{"compound": "Zr3Al", "space_group": "Pm-3m", "method": "DFT (r2SCAN)", "remark": "doubtful", "avg. Fermi velocity vF [10⁵ m/s]": 3.250}
{"compound": "L12 Pt3Mn", "space_group": "Pm-3m", "system": "on the lattice of Pt3Zn", "method": "DFT (LDA)", "remark": "doubtful", "avg. Fermi velocity vF [10⁵ m/s]": 3.701}
{"compound": "cubic TiCo2Mn", "space_group": "Fm-3m", "method": "DFT (LDA)", "avg. Fermi velocity vF [10⁵ m/s]": 2.637, "maximum local spin moment [μ_B]": 2.773}
{"compound": "rhombohedral GaAl", "space_group": "R-3m", "system": "-2% biaxial strain in the (0001) plane", "method": "rSCAN", "remark": "doubtful", "avg. Fermi velocity vF [10⁵ m/s]": 14.90}
{"compound": "AgCuSn2", "space_group": "P4mm", "method": "MS2", "remark": "doubtful", "avg. Fermi velocity vF [10⁵ m/s]": 9.135}
{"compound": "cubic TiCo2Be", "space_group": "Fm-3m", "system": "+1.5% biaxial strain in the (110) plane", "method": "DFT-PBEsol", "avg. Fermi velocity vF [10⁵ m/s]": 3.244, "E_strain [meV per atom]": 5.232, "average in-plane stress (σxx + σyy)/2 (tensile > 0) [GPa]": 5.452}
{"compound": "AuInSe2", "space_group": "P3m1", "method": "PW91", "remark": "doubtful", "avg. Fermi velocity vF [10⁵ m/s]": 3.671}
{"compound": "tetragonal NiAg", "space_group": "P4/mmm", "method": "DFT (LDA)", "avg. Fermi velocity vF [10⁵ m/s]": 2.722, "maximum local spin moment [μ_B]": 0.211}
{"compound": "trigonal titanium disulphide (TiS2)", "space_group": "P-3m1", "system": "+3% biaxial strain in the (0001) plane", "method": "DFT-PBEsol", "avg. Fermi velocity vF [10⁵ m/s]": 2.810}
{"compound": "NiCu", "space_group": "Pm-3m", "method": "revPBE", "avg. Fermi velocity vF [10⁵ m/s]": 2.059, "maximum local spin moment [μ_B]": 0.203}
{"compound": "cubic YCd", "space_group": "Pm-3m", "method": "WC", "avg. Fermi velocity vF [10⁵ m/s]": 3.057}
{"compound": "TlGaBi2", "space_group": "P4/mmm", "system": "-1.6% uniaxial strain along [100]", "method": "DFT-PBEsol", "remark": "doubtful", "avg. Fermi velocity vF [10⁵ m/s]": 6.366, "E_strain [meV per atom]": -0.685}